DFT results

ErY3Ti4Si2O18 (P21); the study of doping limits (r2SCAN, against HSE06's band edges); Fermi-level limit for hole doping, measured upward from the top of the valence band: 1.41 eV
Bi3InSe6 (No. 6); the study of doping limits (r2SCAN+rVV10, against HSE06's band edges); Fermi-level limit for hole doping, measured upward from the top of the valence band: -0.01 eV; depth of the n-type pinning level below the bottom of the conduction band: 0.01 eV; larger of the n-type and p-type doping limits: 0.01 eV
Zn3GaO3N (No. 156); the study of doping limits (r2SCAN, against HSE06's band edges); Fermi-level limit for hole doping, measured upward from the top of the valence band: 2.29 eV; depth of the n-type pinning level below the bottom of the conduction band: -0.80 eV
LaHf3N5 (No. 63); the study of doping limits (r2SCAN, against HSE06's band edges); Fermi-level limit for hole doping, measured upward from the top of the valence band: 0.91 eV; depth of the n-type pinning level below the bottom of the conduction band: -1.79 eV
Sc2TeS2 (No. 70); the study of doping limits (r2SCAN, against HSE06's band edges); Fermi-level limit for hole doping, measured upward from the top of the valence band: -0.35 eV; depth of the n-type pinning level below the bottom of the conduction band: -0.39 eV
KTlSnSe5 (No. 140); the study of doping limits (r2SCAN+rVV10, against HSE06's band edges); Fermi-level limit for hole doping, measured upward from the top of the valence band: -0.31 eV
MgHgTe2 (No. 122); the study of doping limits (r2SCAN+rVV10, against HSE06's band edges); Fermi-level limit for hole doping, measured upward from the top of the valence band: 0.15 eV; depth of the n-type pinning level below the bottom of the conduction band: 0.17 eV; larger of the n-type and p-type doping limits: 0.17 eV
silver tetrathioarsenate (No. 31); the study of doping limits (r2SCAN+rVV10, against HSE06's band edges); Fermi-level limit for hole doping, measured upward from the top of the valence band: 0.27 eV
cubic zinc telluride; the study of doping limits (r2SCAN, against HSE06's band edges); Fermi-level limit for hole doping, measured upward from the top of the valence band: -0.57 eV; depth of the n-type pinning level below the bottom of the conduction band: 0.37 eV; larger of the n-type and p-type doping limits: 0.37 eV
Bi3SbTe6 (R3m); the study of doping limits (r2SCAN+rVV10, against HSE06's band edges); Fermi-level limit for hole doping, measured upward from the top of the valence band: -0.18 eV; depth of the n-type pinning level below the bottom of the conduction band: 0.06 eV
Cu2GeTeS2 (No. 9); the study of doping limits (r2SCAN, against HSE06's band edges); Fermi-level limit for hole doping, measured upward from the top of the valence band: -0.40 eV; depth of the n-type pinning level below the bottom of the conduction band: -0.04 eV; larger of the n-type and p-type doping limits: -0.04 eV
zinc-blende magnesium telluride; the study of doping limits (r2SCAN+rVV10, against HSE06's band edges); Fermi-level limit for hole doping, measured upward from the top of the valence band: 0.31 eV; depth of the n-type pinning level below the bottom of the conduction band: -0.04 eV; min(n-type doping limit below CBM, p-type doping limit above VBM): -0.04 eV